- B5N3P2 (space group Imm2), neutral boron antisite on the phosphorus site, 70-atom cell: DFT-HSE06 computed largest gap near EF 1.162 eV, computed occupied-unoccupied gap 1.162 eV
- MnRhPtAl (space group F-43m), (110) surface, 8.6 Å film: WC density of states within about 0.2 eV of the Fermi energy 0.470 states/eV per atom, spin polarization ratio near the Fermi energy 2.44 %, largest atomic spin magnetic moment 3.788 μB
- Fe4PtNi3 (space group R3m): DFT-PBEsol total magnetic moment per atom 1.57 μB/atom
- CaVB4 (space group P6/mmm), Nb substituting for V, 1 in 4: MACE-MPA-0 (machine-learned potential) substitution energy -0.64 eV
- Zr5Zn (space group P4/mmm): SG4 (remark: doubtful: it includes the strain energy of another functional's geometry) ΔHf -0.07 eV per atom
- ZrRhAs (space group P-62m): DFT-HSE06 density of states within about 0.2 eV of the Fermi energy 0.285 states/eV per atom
- ScTiCu4Al2 (space group I41/amd), (110) surface, 6.4 Å film: DFT-r2SCAN average distance from each atom to its closest neighbor 2.553 Å, slab thickness between the outermost nuclei 4.885 Å, minimum nearest-neighbour distance 2.529 Å
- BaSnO3 (space group R-3), (11-20) surface, 5.7 Å film: DFT-HSE06 EA 2.27 eV; vs experimental value: BaSnO3 (Pm-3m): electron affinity 3.91 eV